Calculated properties

compound, space group, system, method, remark, result
ZnIn4Sb4S, R3m, -, PBEsol, -, atomic volume 31.8 Å3/atom
TiCo7, "Fm-3m, No. 225", -, r²SCAN, doubtful; without LO-TO splitting, highest optical phonon frequency at Γ 313 cm^-1
ordered Mg0.5Cd0.5Se, "P-4m2, No. 115", -1.2% biaxial strain in the (001) plane, r²SCAN, -, atomic volume 27.3 Å3/atom
RbSc2Cl7, "Cmmm, No. 65", -, PBEsol, -, θ_D^el 304.3 K
HfSn2O6, "P-31m, No. 162", -1.2% uniaxial strain along [0001], LC-ωPBE, -, computed band gap 10.61 eV
NaBiHf2O6, "Imm2, No. 44", -1% uniaxial strain along [001], MACE-MPA-0 (machine-learned potential), -, strain energy per atom 0.694 meV per atom; uniaxial stress σ (positive in tension) -1.641 GPa
BaPb2SrO4, Cmmm, -, PBEsol, -, formation enthalpy -1.87 eV/atom
CaReBr5Cl, "P1, No. 1", -, rVV10, not the ground state; doubtful, average electron effective mass 1.54 m₀
ordered Mg0.4Cd0.4Hg0.2Se0.2Te0.8, "Cm, No. 8", -, HSE06, without LO-TO splitting, highest optical phonon frequency at Γ 277 cm^-1
wurtzite MgTe, -, -2% uniaxial strain along [11-20], HLE16, -, one-third of the trace of the high-frequency dielectric tensor 4.316; isotropically averaged refractive index n(λ → ∞) 2.078
SrNiBr6, "R-3m, No. 166", -, r²SCAN, -, mass density 4.261 g/cm^3; average distance from each atom to its closest neighbor 2.495 Å; unit-cell parameter a 10.58 Å; c-axis length 7.547 Å; d_avg (Br site to first-shell neighbours) 2.408 Å
ordered Hg0.5Zn0.5Se, "P6_3mc, No. 186", -, PBEsol, -, atomic volume 25.5 Å3/atom
ordered CaSe0.8Te0.2, "I4/m, No. 87", -1% biaxial strain in the (001) plane, M06, -, computed band gap 3.67 eV
SrY2F8, "C2/m, No. 12", -1.5% uniaxial strain along [001], HSE06, -, computed band gap 9.41 eV
CuS2Cl, C2221, -, vdW-DF3-opt2, -, directionally averaged hole effective mass (harmonic mean) 1.154 m₀; max. Γ phonon freq. (computed cell) 624.1 cm^-1
SnGe5C2, Cmm2, at 4 GPa, r²SCAN, -, lowest optical phonon frequency at Γ (imaginary shown as negative) 82.21 cm^-1
HgMg5S4Te2, R3, -, HSE06, -, lowest optical phonon frequency at Γ (imaginary shown as negative) 42.51 cm^-1
TlInCd2F4Cl2, "I4mm, No. 107", at 4 GPa, r²SCAN, -, computed E_g^dir 2.729 eV
TiHg, "P4/mmm, No. 123", -, PBEsol, -, computed band gap 0.00 eV
Th2As2Se, "P-3m1, No. 164", -, LDA+SOC, without LO-TO splitting, highest optical phonon frequency at Γ 182 cm^-1
Ti3MoSi2, Cmmm, -, SevenNet-l3i5 (machine-learned potential), -, incompressibility 139 GPa
TaTiSi2C4, "P3m1, No. 156", -, PBEsol+DMFT, -, computed band gap 0.00 eV
FeSi-type PdAl, -, +1.5% shear strain between [110] and [001], MACE-MPA-0 (machine-learned potential), -, strain energy per atom 0.631 meV per atom; shear stress 0.921 GPa
Sr4AuGa, "P4/mmm, No. 123", -, PBEsol, -, ρλ figure of merit for basal-plane transport 18.80 10⁻¹⁶ Ω m²; product of resistivity and electron mean free path along the c direction 21.06 10⁻¹⁶ Ω m²; Poisson's ratio (Hill) 0.255; aggregate compressional wave velocity V_P 2.866 km s⁻¹; v_t (polycrystal) 1.645 km s⁻¹; θ_D^el 166.3 K
ordered Hg0.75Cd0.25Se0.25Te0.75, "Pmm2, No. 25", on the lattice of Hg3ZnSeTe3, SOGGA, without LO-TO splitting, highest optical phonon frequency at Γ 178 cm^-1
K2SrCd2S4, C2/m, -, PET-OMat-S+D3(BJ) (machine-learned potential), -, incompressibility 28 GPa
RbSnInBr5Cl, "P1, No. 1", -, HISS, -, incompressibility 9 GPa
ordered Ba0.5Sr1.5MgSb0.5As1.5, "Cm, No. 8", -, HSE06, -, average electron effective mass 0.18 m₀
AgHgPTe4, Pc, -, r²SCAN, -, d_avg (Te site to first-shell neighbours) 2.499 Å
Ta4Pd5Pt, "Cmmm, No. 65", -, vdW-DF2, -, atomic volume 17.6 Å3/atom
Ni3In2Au, P6/mmm, -, MACE-MPA-0 (machine-learned potential), -, elastic stiffness coefficient c44 35.38 GPa; Poisson's ratio (Hill) 0.330; aggregate compressional wave velocity V_P 4.007 km s⁻¹; v_t (polycrystal) 2.020 km s⁻¹; θ_D^el 261.1 K
Cs2SnCl5Br, "I4mm, No. 107", -, r²SCAN, without LO-TO splitting, highest optical phonon frequency at Γ 296 cm^-1